DFT results

We ran r²SCAN on the B2 TiRh(100) surface (Pm-3m, cubic) (terminated by a half layer of Rh, with Ti beneath) and found that its γ_surf is 2.3 J/m². When the F–Li complex (F(O)–Li(Zn)) in monoclinic InGaZnO4 (indium gallium zinc oxide) (P2/m, monoclinic) (an ordered alloy) is calculated with PBE0, the pairing energy (positive means attraction) for F(O)• + Li(Zn)• -> (F(O)–Li(Zn))•• is 0.10 eV, the pairing energy (positive means attraction) for F(O)• + Li(Zn)× -> (F(O)–Li(Zn))• is 0.24 eV and the pairing energy (positive means attraction) for F(O)• + Li(Zn)′ -> (F(O)–Li(Zn))× is 0.67 eV. We ran r²SCAN on the (10-11) surface of CaAuSb (P63/mmc) (ending in half a plane of Ca over Au) and found that its γ_surf is 0.6 J/m². We ran r²SCAN on the cubic Cr-Rh compound Cr3Rh(100) surface (Pm-3n, cubic) (Cr-terminated, with Cr2Rh beneath) and found that its work function is 3.9 eV. When hexagonal AlSe (aluminum selenide) (P-6m2, hexagonal) is calculated with r2SCAN+rVV10, the vertical distance between the top and bottom atoms of a layer is 4.87 Å, the lattice strain on going from bulk to free-standing monolayer is 0.0 %, the repeat distance per layer in the bulk is 8.22 Å and the shortest interlayer contact is 3.99 Å. When the tetragonal BeZnSi2As4(101) surface (I-4, tetragonal) (terminated by a half layer of As, with Zn beneath and, on the other side, terminated by a half layer of As, with Be beneath) is calculated with r²SCAN, the γ_avg is 0.97 J/m², the depth of empty surface states below the conduction band minimum is 0.82 eV and the tensile surface stress averaged over both faces and all in-plane directions is 2.3 N/m. We ran HSE on a Sc-on-Ba antisite (Sc(Ba)) in monoclinic BaAgScSe3 (barium silver scandium selenide) (P2_1/m, monoclinic) and found that its (0/1+) CTL above the VBM is 1.39 eV and its donor ionization energy (0/1+) is 0.03 eV. We ran r2SCAN with HSE06 band edges on a Zn interstitial (Zn(i)) in α-Si3N4 (P31c, trigonal) (remark: further charges may be stable) and found that its number of unpaired electrons (q = +2) is 0.00, its number of unpaired electrons (q = +1) is 1, its number of unpaired electrons (q = 0) is 0.00 and its number of unpaired electrons (q = -2) is 0.00. We ran r²SCAN on the rhombohedral BaTa2O3(PO4)2(11-20) surface (R-3m, rhombohedral) (terminated by a half layer of O, with BaTa2O5P2 beneath, from the bulk band edges) and found that its conduction band minimum below the vacuum level is 3.5 eV. When the olivine-type Mg2SnSe4(100) surface (Mg-terminated, with 2 Se beneath, from the bulk band edges) is calculated with r2SCAN+rVV10, the conduction band minimum below the vacuum level is 4.9 eV. We ran HSE on the S self-interstitial (S(i)) in orthorhombic Y4N2S3 (Pnnm, orthorhombic) (remark: further charges may be stable) and found that its (2-/0) CTL above the VBM is 1.42 eV and its (2-/0) CTL below the CBM is 0.71 eV. When the alpha-GeTe(11-20) surface (terminated by a half layer of GeTe, with GeTe beneath) is calculated with r2SCAN+rVV10, the half the trace of the surface stress tensor (tensile positive) is 0.2 N/m. When the orthorhombic BaZn(CN2)2(100) surface (Pbca, orthorhombic) (Zn-terminated, with N beneath) is calculated with r²SCAN, the energy of occupied surface states above the valence band maximum is 0.16 eV, the depth of empty surface states below the conduction band minimum is 0.13 eV and the half the trace of the surface stress tensor (tensile positive) is -0.3 N/m. We ran r2SCAN+rVV10 on the neutral Zn vacancy (V(Zn)) in wurtzite ZnTe (Zn-rich) and found that its E_form is 2.4 eV. When monoclinic Y3IrI3 (yttrium iridium iodide) (P2_1/m, monoclinic) is calculated with r2SCAN+rVV10, the calculated band gap is 0.0 eV. When a (0001) slab of trigonal Na3InCl6 (sodium indium chloride) (P-31c, trigonal) (Na-terminated, with 3 Cl beneath) is calculated with r2SCAN+rVV10, the energy of occupied surface states above the valence band maximum is 0.57 eV and the half the trace of the surface stress tensor (tensile positive) is -0.1 N/m. When a (111) slab of tetragonal ScNiC2 (scandium nickel carbide) (P4/nmm, tetragonal) (C-terminated, with ScC beneath) is calculated with r²SCAN, the work function is 3.8 eV. When the dilute limit of Mn doping in tetragonal MgPd5P (magnesium palladium phosphide) (P4/mmm, tetragonal) is calculated with r²SCAN (remark: it replaces Mg; with a chemical potential of -2.03 eV for the replaced atom), the E_sol relative to the pure solute element is -1.45 eV. We ran HSE on a random alloy of In0.65Sc0.35TaO4 (P2/c) and found that its energy of the lowest conduction band near the k-point (0.12, 0, −0.36) above the valence-band top is 5.61 eV, its energy gap to the conduction band edge at the zone-boundary point k = (0, 0.5, 0) is 5.62 eV, its E_g to the CB edge at Γ is 5.75 eV, its energy of the lowest conduction band near the k-point (0.27, 0.5, −0.36) above the valence-band top is 5.76 eV, its energy of the lowest conduction band near the k-point (0.36, 0, 0.39) above the valence-band top is 5.84 eV and its energy of the lowest conduction band near the k-point (0.05, 0.5, −0.34) above the valence-band top is 5.85 eV. We ran HSE on the (11-2) surface of SbSe2 (C2/m) (ending in SbSe2 over SbSe2, from the bulk band edges) and found that its conduction band minimum below the vacuum level is 4.3 eV. We ran r2SCAN with HSE06 band edges on a substitutional Si impurity at the B site (Si(B)) in rhombohedral BaHf(BO3)2 (R-3c, rhombohedral) (in the growth that favours it most) and found that its formation energy (charge +1, Fermi level at VBM) is -1.66 eV, its formation energy (charge 0, Fermi level at VBM) is 2.04 eV and its formation energy (charge -1, Fermi level at VBM) is 6.20 eV. When a (110) slab of orthorhombic Cs2LiVO4 (cesium lithium vanadium oxide) (Cmc2_1, orthorhombic) (Cs-terminated, with O and O beneath) is calculated with r²SCAN, the vertical relaxation of surface cesium (negative towards the centre of the slab) is 0.01 Å. When N on Se's site in BaYCuSe3 (Cmcm) (site 4c at 0 0.93 0.25) is calculated with r2SCAN+rVV10 with HSE06 band edges (remark: further charges may be stable), the acceptor ionization energy (1-/0) is 0.40 eV and the (1-/0) CTL below the CBM is 1.38 eV. When a (110) slab of orthorhombic PdTe2 (palladium telluride) (Cmce, orthorhombic) (Te-terminated, with Pd beneath) is calculated with r2SCAN+rVV10, the work function is 4.8 eV.